[r2SCAN+rVV10] triclinic Y2Cl2I3Br (P1, #1) (remark: doubtful): electron band mass = 1.37 mₑ
[PET-OMat-S+D3(BJ) (machine-learned potential)] ZnAg2SiTe4 (I-42m): elastic constant C44 = 21.26 GPa, ν_H = 0.358, longitudinal wave speed c_L in a polycrystal = 3.451 km/s, polycrystalline shear wave velocity = 1.625 km/s, Debye temperature from elastic constants = 176.5 K
[r²SCAN] orthorhombic Ca2AsN3 (Cmc21, #36): electron band mass = 0.92 mₑ
[LDA+U+SOC] monoclinic La2NdYPd4 (Cm, #8): calculated VBM–CBM gap = 0.00 eV